Simulation summary

DFT-r2SCAN predicts that beta-VO(PO4) has a mean Bader charge (V) of 2.38 e, a mean Bader charge (P) of 3.90 e and a mean Bader charge (O) of -1.26 e.
r2SCAN+rVV10 predicts that Al2 Mg1 Se2 Te2 in P1, No. 1 has a mean Bader charge (Mg) of 1.62 e, a mean Bader charge (Al) of 2.12 e, a mean Bader charge (Te) of -1.40 e and a mean Bader charge (Se) of -1.53 e.
DFT-r2SCAN gives Cr7 V3 in C2/m, No. 12 a mean Bader charge (V) of 0.46 e and a mean Bader charge (Cr) of -0.20 e.
DFT-r2SCAN gives Rh2 Ti3 Zn1 in P4/mmm, No. 123 a mean Bader charge (Ti) of 1.35 e, a mean Bader charge (Rh) of -1.55 e and a mean Bader charge (Zn) of -0.96 e.
DFT-r2SCAN predicts that Ce1 K2 N4 U1 in P2/m, No. 10 has a mean Bader charge (K) of 0.77 e, a mean Bader charge (Ce) of 2.02 e, a mean Bader charge (U) of 2.47 e and a mean Bader charge (N) of -1.51 e.
DFT-r2SCAN predicts that PdPt2AgB in P4/mmm has a mean Bader charge (Pd) of 0.04 e, a mean Bader charge (Pt) of -0.28 e, a mean Bader charge (Ag) of 0.27 e and a mean Bader charge (B) of 0.25 e.
DFT-r2SCAN gives Ba1 Ca1 Pd2 Zn2 in P-3m1, No. 164 a mean Bader charge (Ba) of 1.25 e, a mean Bader charge (Ca) of 1.37 e, a mean Bader charge (Pd) of -1.15 e and a mean Bader charge (Zn) of -0.16 e.
DFT-r2SCAN gives As2 Co1 Rh1 Ti2 in Pm, No. 6 a mean Bader charge (Ti) of 1.46 e, a mean Bader charge (Co) of -0.61 e, a mean Bader charge (Rh) of -0.96 e and a mean Bader charge (As) of -0.68 e.